Computed values

According to BEEF-vdW on rescaled rev-vdW-DF2 geometries, substitutional Pt at a site 5.2 Å below the Rh(110) surface (remark: the same calculation in rev-vdW-DF2 missed its lab check on pure metals) has a Pt-for-Rh substitution energy vs. solid platinum and rhodium of -0.03 eV.

At the PBEsol on r²SCAN geometries level, Ti on Ru's site in amorphous Ru80P20 (mean over sites) (remark: not checked against measurements; a learned potential made the glass) shows an E_sub (vs. bulk Ti and bulk Ru) of -1.80 eV.